DFT results

transition-state theory on HSE06-D3(BJ)//r2SCAN+rVV10 with a ωB97M-V cluster correction predicts that the etch step (*Si)SiF3 + HCl(g) → *SiH + SiClF3(g) (HCl breaking the last Si-Si back bond) on H-covered Si(111) with one adatom bound to each topmost Si (1.15 nm² slab model) (remark: r2SCAN+rVV10 missed its lab check on barriers) has a log₁₀[r(1 Torr, 25 °C)/s⁻¹] for reaction from the gas phase (r per free site) of -26.6, a log₁₀[r(1 Torr, 250 °C)/s⁻¹] for reaction from the gas phase (r per free site) of -14.2, a log₁₀[r(1 Torr, 600 °C)/s⁻¹] for reaction from the gas phase (r per free site) of -7.4, a log10 of the forward rate constant (s⁻¹) at 25 °C, starting from the adsorbed reactant of -20.4 and a log10 of the forward rate constant (s⁻¹) at 250 °C, starting from the adsorbed reactant of -6.9.

transition-state theory on ωB97M-V//r2SCAN+rVV10 predicts that the etch step (*O)Si(CH3)3 + FNO(g) → (*O)SiF(CH3)2 + CH3(NO)(g) (FNO replacing CH3) on silylated alpha-cristobalite SiO2 (101) surface, 2.4 O-SiMe3 and 2.4 OH per square nanometer (A = 1.63 nm² per surface cell) (remark: r2SCAN+rVV10 missed its lab check on barriers; a lower path may exist) has a log10 of the rate of passing over the activation barrier in s⁻¹ per available site, gas reactant at 1 Torr, 25 °C of -23.6, a log10 of the rate of passing over the activation barrier in s⁻¹ per available site, gas reactant at 1 Torr, 250 °C of -13.3, a log10 of the rate of passing over the activation barrier in s⁻¹ per available site, gas reactant at 1 Torr, 600 °C of -7.6 and a base-10 logarithm of the forward rate constant in s⁻¹ at 25 °C, with the adsorbed state as the initial state of -15.0.